First-principles data

[GGA-PBEsol] a-SiO2 (4.1 OH/nm²), band of the symmetric C-H stretch of CH3 bonded to Si (3 modes per cell) at the reacting site after the step O-H* + SiMe3(OEt) → O-SiMe3* + EtOH, 1.5 nm² surface cell (remark: not checked against measurements; one small patch, and a learned potential made the glass; the product may have lower forms; rough, from few k-points): in-plane infrared intensity Ix + Iy per cell = 4.3 km/mol